BiGeSbO6 [P312, no. 149] | r2SCAN | volume 12.8 Å³/atom